monoclinic Ti5Al7 (001) surface (C2/m) by the study of adsorption in HSE06+D4 (starting from r2SCAN's structures) -> adsorption energy ΔE_H calculated with HSE06+D4 -0.58 eV, adsorption energy ΔE_N calculated with HSE06+D4 -1.58 eV, HSE06-D4 adsorption energy of H relative to that of N 0.99 eV
trigonal MgCd2O3 (01-12) surface (P-3m1), slab: large by the study of adsorption in HSE06+D4 (starting from r2SCAN's structures) (remark: at this coverage) -> adsorption energy ΔE_H calculated with HSE06+D4 -0.18 eV
orthorhombic Zr3In (001) surface (Pmma) by the study of adsorption in HSE06+D4 (starting from r2SCAN's structures) -> adsorption energy ΔE_H calculated with HSE06+D4 -0.37 eV
cubic W3Al (211) surface (Pm-3n) by the study of adsorption in HSE06+D4 (starting from r2SCAN's structures) -> adsorption energy ΔE_H calculated with HSE06+D4 -1.18 eV
hexagonal NiCu8P3 (0001) surface (P6_3) by the study of adsorption in HSE06+D4 (starting from r2SCAN's structures) -> adsorption energy ΔE_H calculated with HSE06+D4 0.15 eV
orthorhombic Ti2AlSi3 (001) surface (Amm2) by the study of adsorption in HSE06+D4 (starting from r2SCAN's structures) (remark: on one of two sides that nearly tie) -> adsorption energy ΔE_H calculated with HSE06+D4 0.16 eV, adsorption energy ΔE_N calculated with HSE06+D4 -0.81 eV, HSE06-D4 adsorption energy of H relative to that of N 0.98 eV
rhombohedral Li2Mg3W5N10 (0001) surface (R3m) by the study of adsorption in HSE06+D4 (starting from r2SCAN's structures) (remark: on one of two sides that nearly tie) -> adsorption energy ΔE_H calculated with HSE06+D4 -1.66 eV, adsorption energy ΔE_Cl calculated with HSE06+D4 -0.15 eV, HSE06-D4 adsorption energy of H relative to that of Cl -1.50 eV
rhombohedral Cu6Ge (0001) surface (R-3) by the study of adsorption in HSE06+D4 (starting from r2SCAN's structures) -> adsorption energy ΔE_H calculated with HSE06+D4 -0.52 eV, adsorption energy ΔE_S calculated with HSE06+D4 -1.43 eV, HSE06-D4 adsorption energy of H relative to that of S 0.91 eV
orthorhombic Y6CoV5O24 (110) surface (F222) by the study of adsorption in HSE06+D4 (starting from r2SCAN's structures) -> adsorption energy ΔE_H calculated with HSE06+D4 -2.87 eV
trigonal CoNi2Si6 (0001) surface (P-3m1) by the study of adsorption in HSE06+D4 (starting from r2SCAN's structures) -> adsorption energy ΔE_H calculated with HSE06+D4 -0.01 eV, adsorption energy ΔE_S calculated with HSE06+D4 -0.90 eV, HSE06-D4 adsorption energy of H relative to that of S 0.89 eV
orthorhombic CdSiN2 (100) surface (Pna2_1) by the study of adsorption in HSE06+D4 (starting from r2SCAN's structures) (remark: at this coverage) -> adsorption energy ΔE_H calculated with HSE06+D4 -0.91 eV
orthorhombic Sr2Bi3O6 (010) surface (Amm2), slab: large by the study of adsorption in HSE06+D4 (starting from r2SCAN's structures) -> adsorption energy ΔE_H calculated with HSE06+D4 -0.67 eV